First-principles data

r2SCAN+U gives tetragonal Cr2ReO6 (chromium rhenium oxide) (P42/mnm) (calculated at 300 K) a cutoff frequency for 50% of the phonon heat transport of 81 cm-1 and a cutoff frequency for 90% of the phonon heat transport of 204 cm-1.
r2SCAN predicts that monoclinic BaWO4 (barium tungsten oxide) (P21/c) has a hole Fröhlich parameter αh of 7.08 and an average LO phonon energy of 48 meV.
r2SCAN gives monoclinic RbLa2NbO6 (rubidium lanthanum niobium oxide) (C2/m) a u_rms(Rb) along a at 298 K of 0.092 angstrom, a √⟨u_b²⟩ of Rb at 298 K of 0.098 angstrom, an rms displacement of Rb along c at 298 K of 0.116 angstrom, a u_rms(La) along a at 298 K of 0.073 angstrom, a √⟨u_b²⟩ of La at 298 K of 0.070 angstrom and an rms displacement of La along c at 298 K of 0.074 angstrom.
r2SCAN predicts that tetragonal Sr3GeO5 (P4/ncc) (calculated at 300 K) has a lattice contribution to the thermal conductivity along a within one grain of size 100 nm of 2.1 W/m·K, a κL along b in a single 100 nm grain of 2.1 W/m·K and a lattice thermal conductivity κL of an individual 100 nm crystallite along the c axis of 1.7 W/m·K.